A neutral carbon vacancy (next to 2 Ti and 4 V) in CTiV [I-4m2] (30-atom cell) was studied in r2SCAN, where its average outward displacement of the defect's nearest neighbors equals -0.002 Å and its largest atomic shift in the host crystal equals 0.213 Å. Within r2SCAN, neutral hafnium on the scandium site in HfSc2Zn6 [P6/mmm] (27-atom cell) is found to have an average outward displacement of the defect's nearest neighbors of -0.017 Å and a largest atomic shift in the host crystal of 0.029 Å. Within r2SCAN, a neutral Ta vacancy in TaMo2 [P-3m1] (36-atom cell) is found to have an average outward displacement of the defect's nearest neighbors of -0.048 Å and a largest atomic shift in the host crystal of 0.063 Å. Within r2SCAN, a neutral Rh vacancy in ZrRhZnIn [F-43m] (32-atom cell) is found to have an average outward displacement of the defect's nearest neighbors of -0.052 Å and a largest atomic shift in the host crystal of 0.063 Å. Within r2SCAN, a neutral rhodium vacancy in B4Rh3Sc [P6_3/m] (32-atom cell) is found to have an average outward displacement of the defect's nearest neighbors of -0.004 Å and a largest atomic shift in the host crystal of 0.271 Å. Neutral tungsten on the vanadium site in O12V6W [R-3] (38-atom cell) was studied in r2SCAN, where its average outward displacement of the defect's nearest neighbors equals -0.030 Å and its largest atomic shift in the host crystal equals 0.251 Å. A neutral As vacancy in MgRh6SiAs3 [P-6m2] (33-atom cell) was studied in r2SCAN, where its average outward displacement of the defect's nearest neighbors equals 0.009 Å and its largest atomic shift in the host crystal equals 0.857 Å. Neutral rhodium on the gallium site in AlGa2Rh4Y [R-3m] (32-atom cell) was studied in r2SCAN, where its average outward displacement of the defect's nearest neighbors equals 0.013 Å and its largest atomic shift in the host crystal equals 0.350 Å. Within r2SCAN, a neutral Ga-on-Fe antisite (site 3 of 3) in Fe3Co4Ga [P4/mmm] (32-atom cell) is found to have an average outward displacement of the defect's nearest neighbors of 0.031 Å and a largest atomic shift in the host crystal of 0.031 Å. A neutral vanadium vacancy (site 1 of 4) in RuV15 [Pm-3m] (32-atom cell) was studied in r2SCAN, where its average outward displacement of the defect's nearest neighbors equals -0.177 Å and its largest atomic shift in the host crystal equals 0.177 Å. A neutral aluminum vacancy in Al2MoTi3 [P-3m1] (54-atom cell) was studied in r2SCAN (remark: doubtful: a label or description may not fit the structure that was computed), where its average outward displacement of the defect's nearest neighbors equals -0.083 Å. A neutral Ga vacancy (site 4 of 5) in SrAg3Ga9 [P-1] (26-atom cell) was studied in r2SCAN (remark: doubtful: a label or description may not fit the structure that was computed), where its average outward displacement of the defect's nearest neighbors equals -0.271 Å and its largest atomic shift in the host crystal equals 2.647 Å. A neutral Cu vacancy (next to 4 Cu and 8 Pt) in Pt2Cu [P-1] (36-atom cell) was studied in r2SCAN, where its average outward displacement of the defect's nearest neighbors equals -0.018 Å and its largest atomic shift in the host crystal equals 0.036 Å. Within PBEsol, neutral silver on the chromium site in AgCrS4Ti [I2_12_12_1] (28-atom cell) is found to have an average outward displacement of the defect's nearest neighbors of 0.156 Å and a largest atomic shift in the host crystal of 0.292 Å. Within r2SCAN, a neutral selenium vacancy (next to 2 Bi, 2 Se and 3 Sr) in AuBiSe3Sr [P2_1/m] (24-atom cell) is found to have an average outward displacement of the defect's nearest neighbors of -0.089 Å and a largest atomic shift in the host crystal of 0.310 Å. A neutral strontium vacancy in CoSiSr [P4/nmm] (24-atom cell) was studied in r2SCAN, where its average outward displacement of the defect's nearest neighbors equals -0.003 Å and its largest atomic shift in the host crystal equals 0.040 Å. Within r2SCAN, a neutral titanium vacancy in CoHfMoTi [F-43m] (32-atom cell) (remark: doubtful) is found to have an average outward displacement of the defect's nearest neighbors of -0.020 Å and a largest atomic shift in the host crystal of 0.102 Å. A neutral aluminum vacancy in AlAu5Mg4 [P4/mmm] (40-atom cell) was studied in r2SCAN, where its average outward displacement of the defect's nearest neighbors equals -0.097 Å and its largest atomic shift in the host crystal equals 0.132 Å. Within r2SCAN, a neutral rhodium vacancy in MgMoRh2 [P4/mmm] (32-atom cell) is found to have an average outward displacement of the defect's nearest neighbors of -0.004 Å and a largest atomic shift in the host crystal of 0.071 Å. Within r2SCAN, neutral indium on the phosphorus site (site 6 of 8) in Al2Ga5InP8 [Pm] (32-atom cell) is found to have an average outward displacement of the defect's nearest neighbors of 0.191 Å and a largest atomic shift in the host crystal of 0.222 Å. Within r2SCAN+D3(BJ), a neutral gallium vacancy (site 2 of 4) in Ga2In2SSe3 [P3m1] (48-atom cell) is found to have an average outward displacement of the defect's nearest neighbors of -0.568 Å and a largest atomic shift in the host crystal of 1.106 Å. A neutral hafnium vacancy (next to 2 Hf, 4 In and 8 Zn) in Hf2InZn3 [Fmmm] (36-atom cell) was studied in r2SCAN, where its average outward displacement of the defect's nearest neighbors equals -0.007 Å and its largest atomic shift in the host crystal equals 0.194 Å. A neutral palladium vacancy in Ba4Pd2Pt [I-42d] (28-atom cell) was studied in r2SCAN, where its average outward displacement of the defect's nearest neighbors equals 0.077 Å and its largest atomic shift in the host crystal equals 0.120 Å. A neutral germanium vacancy in AlC2GeTi4 [P-6m2] (32-atom cell) was studied in r2SCAN, where its average outward displacement of the defect's nearest neighbors equals -0.003 Å and its largest atomic shift in the host crystal equals 0.077 Å. A neutral aluminum vacancy (site 1 of 4) in Al2InP3 [P3m1] (48-atom cell) was studied in r2SCAN, where its average outward displacement of the defect's nearest neighbors equals 0.036 Å and its largest atomic shift in the host crystal equals 0.075 Å. Within r2SCAN, neutral lead on the sulfur site in Pb7S2Se2Te3 [C2/m] (42-atom cell) is found to have an average outward displacement of the defect's nearest neighbors of 0.137 Å and a largest atomic shift in the host crystal of 0.303 Å. A neutral arsenic vacancy (site 2 of 2) in ordered LaAs0.8Sb0.2 [Immm] (50-atom cell) was studied in r2SCAN, where its average outward displacement of the defect's nearest neighbors equals 0.118 Å and its largest atomic shift in the host crystal equals 0.139 Å. Within r2SCAN, a neutral scandium vacancy (14-fold site) in AlCu2GaSc4 [R-3m] (32-atom cell) is found to have an average outward displacement of the defect's nearest neighbors of -0.081 Å and a largest atomic shift in the host crystal of 0.565 Å. Neutral tellurium on the zinc site in Cd3Se2Te2Zn [Amm2] (32-atom cell) was studied in r2SCAN, where its average outward displacement of the defect's nearest neighbors equals 0.271 Å and its largest atomic shift in the host crystal equals 0.561 Å. Within r2SCAN, a neutral oxygen vacancy (next to 4 Cd and 2 Zn) in ordered Cd0.75Zn0.25O [Cmmm] (32-atom cell) is found to have an average outward displacement of the defect's nearest neighbors of -0.021 Å and a largest atomic shift in the host crystal of 0.234 Å. Within r2SCAN, a neutral indium vacancy (site 4 of 4) in Al2As3In4P3 [Pmm2] (24-atom cell) is found to have an average outward displacement of the defect's nearest neighbors of -0.776 Å and a largest atomic shift in the host crystal of 2.531 Å. Within r2SCAN, a neutral As-on-S antisite in Y8SiAs4S3 [R-3m] (32-atom cell) is found to have an average outward displacement of the defect's nearest neighbors of -0.001 Å and a largest atomic shift in the host crystal of 0.021 Å.